Computed values

Within r2SCAN, LiCa4B3N6 (#229) is found to have an energy of formation of -1.3 eV per atom.

Within r2SCAN+U, the (31-1) face of Ag2ZnMnO4 (#10) is found to have a surface energy of 1.1 J/m².